Calculated properties

| Formula | Symmetry | Theory | D(E) averaged from about 0.2 eV below to about 0.2 eV above E_F [states/eV per atom] |
|---|---|---|---|
| MoW2Si6 | Immm | DFT-PBEsol | 0.090 |